| Formula | Symmetry | Case | observed | Functional | Remark | Result |
|---|---|---|---|---|---|---|
| hexagonal Ba3Pd3Al2 | P-62m | - | - | vdW-DF3-opt2 | - | formation enthalpy -0.54 eV per atom |
| (102)-oriented chalcopyrite BeSiAs2 surface | I-42d | - | - | DFT-r2SCAN | - | surface formation energy 1.05 J/m2 |
| AlAs | P42/mnm | - | AlAs (F-43m): band gap 2.16 eV (approximate) | DD-r²SCANH with spin-orbit coupling | - | computed E_gap 2.31 eV |
| tetragonal MgMnSe2 | P-4m2 | temperature: 300 | - | Boltzmann equation in the hybrid HSE06 | without scattering by spins | average κL at 300 K (HSE06, BTE) 15.36 W m⁻¹ K⁻¹; κL along the lowest-κL direction (HSE06, 300 K) 15.2 W m⁻¹ K⁻¹; HSE06 Boltzmann-transport lattice thermal conductivity anisotropy (highest/lowest direction) at 300 K 1.03 |